First-principles data

crystal & symmetry & case & method & result & measured \\
\hline
tetragonal SrLi₂SiSe₄ & I4̄2m & - & DFT (r2SCAN) & shear modulus G 22 GPa; E 55 GPa & - \\
orthorhombic copper metasilicate & Pmma & - & r²SCAN+U+rVV10 & B_0 64 GPa & - \\
Sc3CuGa2 & P-3m1 & - & DFT (r2SCAN) & mean atomic volume 18.1 Å³ per atom & - \\
tetragonal K₂TeBr₄ & I4/mmm & - & r²SCAN+rVV10 & magnetization M 0.00 μB per atom & - \\
hexagonal In₂Rb₂As₂O & P6₃/mmc & (0001)-oriented surface & r²SCAN+rVV10 & surface energy γ 0.48 J m-2 & - \\
phenacite (beryllium silicate) & - & - & r²SCAN+rVV10 & density ρ 2.98 g/cm3; formation energy with respect to competing phases -19 meV per atom; cohesive energy (E_coh) 6.48 eV per atom & density = 2.95 g/cm³ (phenakite, from specific gravity) \\
rhombohedral TiMn₃Cu₂S₈ & R3̄m & - & DFT (r2SCAN) & maximum local magnetic moment 3.60 Bohr magnetons; magnetization 0.52 T; spin polarization ratio at the Fermi energy (absolute value) 99 %; FM stabilisation energy against the most favourable competing order 26 meV per magnetic atom & - \\
monoclinic CaSbO₂I & P2₁/m & - & r²SCANh & calculated VBM–CBM gap 3.59 eV & - \\
monoclinic PbRb₂S₂ & P2₁/c & - & r²SCANh & mean atomic volume 35.9 Å³ per atom & - \\
monoclinic Sr₄GeBr₄ & C2/m & - & hybrid DFT (HSE06) & calculated direct band gap 0.92 eV & - \\
rhombohedral Ga₂CuLi₆ & R3̄m & (213̄1)-oriented surface & DFT (r2SCAN) & surface energy γ 0.74 J m-2 & - \\
TiMoN2 & Pmmn & - & DFT (r2SCAN) & B_0 331 GPa & - \\
orthorhombic OsSc₃C₄ & Immm & (100)-oriented surface & DFT (r2SCAN) & surface energy γ 2.31 J m-2 & - \\
fluorite ceria & - & - & DFT (r2SCAN) & relative total energy ΔE of the rutile structure 167 meV per atom & - \\
rhombohedral Fe₆LiGe₄ & R3̄m & u: 5.6, double counting: fixed, bands: pbesol, kelvin: 600 & PBEsol+DMFT at 600 K with U = 5.6 eV and a fixed double counting, paramagnetic & DMFT bandgap E_g in the PM phase 0.0 eV; effective mass enhancement from dynamical mean-field theory 3.25; γ_DMFT per f.u. 210.6 mJ/(mol K²); largest persistent on-site moment along one axis in the paramagnetic DMFT solution 1.41 Bohr magnetons; largest equal-time local moment ⟨m_z²⟩^(1/2) from dynamical mean-field theory (DMFT) 2.14 Bohr magnetons & - \\
wolframite-type gallium tantalate & - & (010)-oriented surface & DFT (r2SCAN) & ionization potential (IP) 7.64 eV & - \\